1. TiAuZn2 [Fm-3m, no. 225]: DFT-PBEsol elastic stiffness c44 79.37 GPa, Poisson's ratio (Voigt–Reuss–Hill average) 0.355, longitudinal sound speed in the polycrystalline material 4.387 km s⁻¹, polycrystalline transverse sound velocity 2.078 km s⁻¹, θD^el 283.7 K
2. NbRu5Si4 [P4/mmm, no. 123]: PET-OMAD-S (machine-learned potential) elastic stiffness c44 84.67 GPa, Poisson's ratio (Voigt–Reuss–Hill average) 0.329, longitudinal sound speed in the polycrystalline material 6.346 km s⁻¹, polycrystalline transverse sound velocity 3.203 km s⁻¹, θD^el 455.8 K
3. WMo8 [I4/mmm, no. 139]: PET-OMat-S (machine-learned potential) elastic stiffness c44 98.84 GPa, Poisson's ratio (Voigt–Reuss–Hill average) 0.302, longitudinal sound speed in the polycrystalline material 6.045 km s⁻¹, polycrystalline transverse sound velocity 3.217 km s⁻¹, θD^el 426.2 K
4. Mg2CdZnSe4 [I-42m]: MACE-MPA-0 (machine-learned potential) elastic stiffness c44 26.14 GPa, Poisson's ratio (Voigt–Reuss–Hill average) 0.327, longitudinal sound speed in the polycrystalline material 4.099 km s⁻¹, polycrystalline transverse sound velocity 2.080 km s⁻¹, θD^el 231.5 K
5. Ta6Al7 [R-3m]: EAM (force field) elastic stiffness c44 31.34 GPa, Poisson's ratio (Voigt–Reuss–Hill average) 0.377, longitudinal sound speed in the polycrystalline material 4.288 km s⁻¹, polycrystalline transverse sound velocity 1.904 km s⁻¹, θD^el 246.4 K
6. LaRuSbO6 [P312, no. 149]: DFT-PBEsol elastic stiffness c44 57.66 GPa, largest single-site spin moment (m_max) 1.230 μ_B, Poisson's ratio (Voigt–Reuss–Hill average) 0.339, longitudinal sound speed in the polycrystalline material 5.870 km s⁻¹, polycrystalline transverse sound velocity 2.895 km s⁻¹, θD^el 404.1 K
7. BaSc2As2 [I4/mmm, no. 139]: PET-OMat-S (machine-learned potential) elastic stiffness c44 18.47 GPa, Poisson's ratio (Voigt–Reuss–Hill average) 0.280, longitudinal sound speed in the polycrystalline material 3.779 km s⁻¹, polycrystalline transverse sound velocity 2.089 km s⁻¹, θD^el 230.2 K
8. CuCdHgAlS4 [I-4, no. 82]: hybrid DFT (HSE06) elastic stiffness c44 35.77 GPa, mixing energy relative to CuHg2AlS4 and CuCd2AlS4 in the I-4 structure -0.395 meV per atom, Poisson's ratio (Voigt–Reuss–Hill average) 0.300, longitudinal sound speed in the polycrystalline material 4.133 km s⁻¹, polycrystalline transverse sound velocity 2.208 km s⁻¹, θD^el 262.8 K
9. SrMg2Pt [R3m, no. 160]: PET-MAD-S 1.6 (machine-learned potential) elastic stiffness c44 16.29 GPa, Poisson's ratio (Voigt–Reuss–Hill average) 0.301, longitudinal sound speed in the polycrystalline material 3.573 km s⁻¹, polycrystalline transverse sound velocity 1.908 km s⁻¹, θD^el 213.2 K
10. SrAu2AgAl2 [P-3m1, no. 164]: PET-OMat-S (machine-learned potential) elastic stiffness c44 26.55 GPa, Poisson's ratio (Voigt–Reuss–Hill average) 0.288, longitudinal sound speed in the polycrystalline material 3.617 km s⁻¹, polycrystalline transverse sound velocity 1.973 km s⁻¹, θD^el 235.3 K
11. In4Sn4BiSb3 [P3m1, no. 156]: MACE-MPA-0 (machine-learned potential) elastic stiffness c44 21.89 GPa, maximum phonon frequency at Γ (simulation cell) 114.0 cm⁻¹, mixing energy relative to InSnSb and InSnBi in the P3m1 structure 1.702 meV per atom, Poisson's ratio (Voigt–Reuss–Hill average) 0.317, longitudinal sound speed in the polycrystalline material 2.616 km s⁻¹, polycrystalline transverse sound velocity 1.354 km s⁻¹
12. Zr5Ru4Ni [P4/mmm, no. 123]: MACE-MPA-0 (machine-learned potential) elastic stiffness c44 43.08 GPa, Poisson's ratio (Voigt–Reuss–Hill average) 0.350, longitudinal sound speed in the polycrystalline material 5.285 km s⁻¹, polycrystalline transverse sound velocity 2.536 km s⁻¹, θD^el 327.1 K
13. Au3Cu2 [I4/mmm]: MACE-MPA-0 (machine-learned potential) elastic stiffness c44 47.60 GPa, Poisson's ratio (Voigt–Reuss–Hill average) 0.398, longitudinal sound speed in the polycrystalline material 3.348 km s⁻¹, polycrystalline transverse sound velocity 1.378 km s⁻¹, θD^el 185.3 K
14. CsScS2 [P63/mmc, no. 194]: PET-OMAD-S (machine-learned potential) elastic stiffness c44 27.95 GPa, Poisson's ratio (Voigt–Reuss–Hill average) 0.253, longitudinal sound speed in the polycrystalline material 4.704 km s⁻¹, polycrystalline transverse sound velocity 2.706 km s⁻¹, θD^el 307.0 K
15. BaCu2P2 [P4/nmm]: MACE-MPA-0 (machine-learned potential) elastic stiffness c44 45.93 GPa, Poisson's ratio (Voigt–Reuss–Hill average) 0.295, longitudinal sound speed in the polycrystalline material 4.435 km s⁻¹, polycrystalline transverse sound velocity 2.393 km s⁻¹, θD^el 300.3 K
16. CaPdNiP2 [I-4m2, no. 119]: MACE-MPA-0 (machine-learned potential) elastic stiffness c44 46.30 GPa, Poisson's ratio (Voigt–Reuss–Hill average) 0.333, longitudinal sound speed in the polycrystalline material 5.517 km s⁻¹, polycrystalline transverse sound velocity 2.761 km s⁻¹, θD^el 368.3 K
17. Ti5MoSi4 [P4/m, no. 83]: PET-OMat-S (machine-learned potential) elastic stiffness c44 119.0 GPa, maximum phonon frequency at Γ (simulation cell) 465.4 cm⁻¹, Poisson's ratio (Voigt–Reuss–Hill average) 0.218, longitudinal sound speed in the polycrystalline material 7.795 km s⁻¹, polycrystalline transverse sound velocity 4.680 km s⁻¹, θD^el 623.8 K
18. HgInTeI [P3m1]: HSE06+D3(BJ) elastic stiffness c44 13.03 GPa, Poisson's ratio (Voigt–Reuss–Hill average) 0.277
19. CsSnBi [P63mc, no. 186]: DFT-PBEsol elastic stiffness c44 14.15 GPa, Poisson's ratio (Voigt–Reuss–Hill average) 0.265, longitudinal sound speed in the polycrystalline material 2.478 km s⁻¹, polycrystalline transverse sound velocity 1.402 km s⁻¹, θD^el 133.3 K
20. FeRh4ZnIn2 [P4/mmm, no. 123]: MACE-MPA-0 (machine-learned potential) elastic stiffness c44 88.09 GPa, Poisson's ratio (Voigt–Reuss–Hill average) 0.344
21. Sc3Ir2Cu [P4/mmm, no. 123]: PET-OMAD-S (machine-learned potential) elastic stiffness c44 75.51 GPa, Poisson's ratio (Voigt–Reuss–Hill average) 0.293, longitudinal sound speed in the polycrystalline material 4.629 km s⁻¹, polycrystalline transverse sound velocity 2.504 km s⁻¹, θD^el 327.6 K
22. MgCd2S2Te [P3m1, no. 156]: DFT-PBEsol elastic stiffness c44 12.22 GPa, Poisson's ratio (Voigt–Reuss–Hill average) 0.360, longitudinal sound speed in the polycrystalline material 3.956 km s⁻¹, polycrystalline transverse sound velocity 1.851 km s⁻¹, θD^el 206.8 K
23. CoPt3 [P4/mmm, no. 123]: MEAM (force field) elastic stiffness c44 104.4 GPa, Poisson's ratio (Voigt–Reuss–Hill average) 0.363, longitudinal sound speed in the polycrystalline material 4.379 km s⁻¹, polycrystalline transverse sound velocity 2.030 km s⁻¹, θD^el 280.6 K
24. RhCoZnAl [F-43m, no. 216]: DFT-PBEsol elastic stiffness c44 123.0 GPa, Poisson's ratio (Voigt–Reuss–Hill average) 0.289, longitudinal sound speed in the polycrystalline material 6.174 km s⁻¹, polycrystalline transverse sound velocity 3.363 km s⁻¹, θD^el 484.2 K